According to r²SCAN+rVV10, monoclinic V3Si2O8 (P2_1/c) has an enthalpy of formation of -2.77 eV atom⁻¹. At the r²SCAN+D4 level, hexagonal Sb2Si3O9 (P6_3/m) shows a min ω_opt(Γ) of 81 cm^-1, a top of the phonon spectrum at Γ with the LO–TO correction applied of 1127 cm^-1 and a cross-plane static permittivity ε_s of 6.05. At the r2SCAN meta-GGA level, a neutral V vacancy in MgV2Ru3 (P-3m1) shows a total magnetic moment change ΔM upon vacancy formation of 0.00 Bohr magnetons. At the r²SCAN disordered spins level, orthorhombic Fe-Ga-Al compound Fe6GaAl5 (Cmmm) (transition: Néel) shows a T_N^MFA (disordered-spin method) of 1616 K.